Simulation summary

- BN (space group F4̄3m), Mn_B center, charge +1, spin 1/2, about D2d symmetry, nucleus: B with 4 N at 1.56 to 1.57 Å, 3.62 Å from the atom with the most spin, mean of 4 alike: HSE06 ¹¹B quadrupolar coupling constant C_Q -0.12 MHz, net unpaired spin inside the atomic Voronoi polyhedron 0.000 electrons
- amorphous In-Ga mixed oxide with a molar In-to-Ga ratio of 1:1, In atom (bonded to 5 O at 2.04 to 2.27 Å), defect-free, quenched sample 5: HSE06 on r2SCAN geometries (remark: such values missed their lab check, which had only other elements; a learned potential made the glass; the sign means little, as η is near 1) QCC C_Q for In-115 -108 MHz
- adsorbed CH₃CHNCH₃ on Al-terminated Ni₂Al₃(101̄1): optB88-vdW//rev-vdW-DF2 (remark: the same calculation in rev-vdW-DF2 missed its lab check) surface binding energy of the adsorbate, E_b (negative if bound) -2.39 eV, formation energy E_f with respect to gaseous CH₄, NH₃ and H₂ 1.02 eV
- low-cristobalite SiO₂(101) (single-silanol coverage: 4.9 nm⁻²), band of the rock of CH3 bonded to Si (mixed with the antisymmetric Si-C stretch of CH3 bonded to Si; the 3rd highest in wavenumber of 3 such; 2 modes per cell) at the reacting site before the step O-SiMe3* + MoO2Cl2 → O-MoO2Cl* + SiMe3Cl (earlier: SiMe3(NMe2) binds at O-H and loses NMe2 as HNMe2), 1.6 nm² cell: PBEsol (remark: not checked against measurements; less sure, as it couples to atoms that were held; rough, from few k-points) infrared intensity per cell, sum of the two in-plane polarizations 33 km/mol
- a-SiOₓ (x = 1.5, Si₄₄O₆₆ model), reaction Si-O + HCl → Si-Cl + H-O of one molecule with one Si-O bond, at one 1.63 Å bond picked as typical, with the attacked Si bonded to 3 O and 1 Si, and the leaving O to 2 Si at an angle of 146° to the bond: r2SCAN on r2SCAN+rVV10 geometries (remark: not checked against measurements; the glass is a bond-switching model) E(pre-reaction complex) − E(empty glass) − E(free molecule) 0.44 eV
- ordered AlSb₀.₅As₀.₅ (space group P4̄m2), Sn_As center, an ordered alloy: r2SCAN+rVV10 with HSE06 band edges (remark: not converged with the cell's size; spin-orbit coupling matters here, and is left out; a charge may not be stable; this method missed its lab check) ε(+1/0) − E_v 0.07 eV, E_c − ε(+1/0) 1.26 eV
- 1T-PtS₂ monolayer, free-standing, with one top-side S point vacancy and one Cd atom: rev-vdW-DF2 on r2SCAN+rVV10 geometries (remark: the same calculation in r2SCAN+rVV10 missed its lab check) E_ads at the most favorable site, referenced to the isolated atom, positive for binding 0.51 eV, relative energy of the permeation transition state (reference: isolated atom) 1.42 eV, most favorable site energy, adatom on the perfect sheet as reference -0.40 eV, energy of the penetration transition state referenced to the adatom on the pristine sheet 1.53 eV
- H/Ru(0001) (1 ML, fcc hollow), F atom (bonded to Si; one of 2 alike) of intact adsorbed SiF2, coverage 0.99 per nm²: r2SCAN ΔSCF on r2SCAN+rVV10 geometries (remark: its lab check passed, but had no case like this; a bond of the surface opens) F 1s binding energy (referenced to the Fermi level, calibrated to one measured line) 685.55 eV
- ZrSiO4 (space group I41/amd), F on O's site next to a vacancy of O, charge -2, spin 1/2, about Cs symmetry, nucleus: Si with 4 O at 1.63 to 1.67 Å, 2.8 Å from the atom with the most spin: r2SCAN on HSE06 geometries (remark: the isotropic part lacks core polarization) A_iso(²⁹Si) 4.17 MHz, b(²⁹Si) (A∥ = a + 2b) 0.58 MHz
- bixbyite In2O3 (space group Ia-3), N on O's site next to a vacancy of In, charge 0, spin 1, on the In site with 6 O at a mean 2.19 Å, about C1 symmetry, nucleus: In with 5 O at 2.13 to 2.17 Å and 1 N at 2.50 Å, 2.5 Å from the atom with the most spin: HSE06 (remark: the isotropic part lacks core polarization) A_iso(¹¹⁵In) 71.9 MHz, anisotropic ¹¹⁵In hyperfine interaction constant b (A∥ = a + 2b) 9.70 MHz
- InGaZnO4 (space group P2/m), vacancy of O next to a vacancy of O, Ga and Zn ordered in rows, charge +1, spin 1/2, on the O site with 3 In and 1 Zn at a mean 2.12 Å and the O site with 3 In and 1 Zn at a mean 2.12 Å, about C2h symmetry, nucleus: O with 1 Ga at 1.94 Å and 3 In at 2.19 to 2.24 Å, 2.19 Å from the atom with the most spin, mean of 4 alike: r2SCAN on HSE06 geometries (remark: this charge is never the stable one; in a test radical the isotropic part was over 25% off the all-electron value) isotropic hyperfine parameter a for ¹⁷O -21.4 MHz, axial component of the ¹⁷O hyperfine tensor, (A∥ − A_iso)/2 -2.57 MHz
- W(110) with 0.9 F/nm² on the terrace, etch step *WO + *F → WOF(g) (the W is an adatom, and takes F from the terrace), 1.13 nm² cell: RPBE//r2SCAN+rVV10 (remark: not checked against measurements) reaction energy with the adsorbed products as the final state -1.03 eV, reaction energy to the adsorbed product in its most stable configuration found -1.27 eV